At the DFT-PBEsol level, W6GaAl [Pm-3] (-1.2% uniaxial strain along [110]) shows a mass density of 16.46 g/cm^3, an avg. NN distance rNN of 2.539 Å, a shortest Ga–neighbor distance in the first coordination shell of 2.744 Å, a maximum distance from Ga to its first-shell neighbors of 2.778 Å and a mean transverse normal strain of 0.356 %.